C15H18ClNO4S [P21]
functional: r²SCAN+rVV10
Vzz(N): -10.9 ×10²¹ V/m²
N quadrupolar asymmetry parameter ηQ: 0.08
modulus of the nitrogen nuclear quadrupole coupling e²Qq/h: 5.38 MHz
highest nuclear quadrupole resonance frequency of nitrogen: 4.14 MHz
Vzz(S): -27.1 ×10²¹ V/m²
S quadrupolar asymmetry parameter ηQ: 0.59

Ga3Pd4Y2 [Cmce]
functional: r2SCAN meta-GGA
plasma frequency ωp: 3.54 eV
r.m.s. Fermi speed: 4.15 ×10⁵ m/s
ρ0 × λ: 17.4 ×10⁻¹⁶ Ω m²
plasma frequency along the direction where it is lowest: 3.51 eV
maximum plasma frequency: 3.56 eV
best-axis ρλ: 17.1 ×10⁻¹⁶ Ω m²